Simulation summary

## Mg₂Co₃Fe₃C₂ (#99), -0.5% strain applied along the [110] axis
DFT-PBEsol results
net magnetic moment: 0.51 μB per atom

## Na₂H₂PCl (#6)
PET-OMat-S (machine-learned potential) results
remark: without LO-TO splitting
highest zone-center phonon frequency: 2169 cm⁻¹

## SnS2, sheet
HSE06@PBE results
ionization potential: 7.31 eV

## ZnGeSi₂P₄ (#82)
PET-MAD-S 1.6 (machine-learned potential) results
remark: doubtful: it relaxed to a cell whose proportions differ from the given one's by over 8%
volume: 19.3 Å³ per atom

## ReTlS₄ (#141), at p = 2 GPa
DFT-PBE results
hole mass (harmonic mean over directions): 0.603 m_e

## V₂CoSe₄ (#12)
rev-vdW-DF2 results
density of states within about 0.2 eV of the Fermi level: 0.755 states/eV per atom

## ScCu2InO4 (P-3m1)
DFT (LDA) results
elastic constant C33: 400.7 GPa
elastic constant C44: 18.08 GPa
Poisson's ratio (Hill average): 0.373
longitudinal speed of sound in a polycrystal: 6.080 km/s
transverse speed of sound in a polycrystal: 2.736 km/s
elastic Debye temperature: 393.3 K

## MgPbSe2 (R-3m)
MACE-MPA-0 (machine-learned potential) results
formation energy: -0.87 eV per atom